Computed values

- MnFe2CuTe4 (P-42m): AM05 (remark: not the ground state; doubtful: it includes the strain energy of another functional's geometry) alloy formation enthalpy from the P4̄3m parent compounds MnCu₃Te₄ and MnFe₃Te₄ -4.886 meV per atom